First-principles data

formula & symmetry & case & functional & remark & result \\
\hline
amorphous In-Ga-Zn oxide (In:Ga:Zn = 2:3:1) & - & Ga atom (bonded to 4 O; 3.18 Å from the defect) at an O vacancy (charge 0; the missing O was bonded to 2 Ga and 1 Zn; nearest metals Ga at 0.9 Å, Ga at 2.0 Å, Zn at 2.2 Å, Zn at 2.9 Å and Ga at 3.2 Å) & DFT-r2SCAN & not checked against measurements; a learned potential made the glass; includes a lasting rearrangement of the glass; with the core hole its sign may differ & initial-state Ga 1s binding-energy shift (relative to its element's mean in the defect-free film) 0.33 eV; initial-state Ga 1s binding-energy shift (relative to the same atom without the defect) 0.07 eV \\
SiH3SiHSiH3 adsorbed on the silicon-terminated (112) face of tetragonal WSi2 already covered with 12.9 oxygen atoms per square nanometer & - & 1.24 nm² cell & rev-vdW-DF2 & the surface itself rearranges; may include a further rebuilding of the surface & net Bader charge on the adsorbate 0.01 e; work function change on adsorption -0.36 eV; highest harmonic wavenumber of the adsorbate 2182 cm-1 \\
IrAl & Pm-3m & K on Al's site & RPBE on r2SCAN geometries & not checked against measurements; may not be converged with the cell's size & solution energy (against bulk K and bulk Al) 5.73 eV \\
hafnium zirconium oxide HfZrO4 & Pc, no. 7 & carbon-on-oxygen substitution complexed with a hydrogen interstitial defect, on the O site with 2 Hf + 2 Zr neighbours at a mean 2.19 Å, net spin 1 μB at charge -2 and 0 μB at charge -3, in a metastable form at charge -2 & DFT-HSE06 & one charge is never the lowest (negative U) & transition level above valence band (-2/-3) 2.94 eV; transition level below conduction band (-2/-3) 2.68 eV \\